Simulation summary

Calculations on CsTl4Pb3 (R-3m) with r2SCAN yield a ρ$_{calc}$ of 8.96 g/cm^3, a cohesive energy per atom of 2.23 eV/atom and a density of states at the Fermi level of 0.527 per eV per atom.
Calculations on Ag$_{2}$Sb$_{4}$Te$_{3}$ (P$\bar{3}$m1) with r2SCAN yield a ρ$_{calc}$ of 7.25 g/cm^3, a signed distance to the hull of all other phases (positive above) of 90 meV per atom, a cohesive energy per atom of 2.52 eV/atom and a density of states at the Fermi level of 0.54 per eV per atom.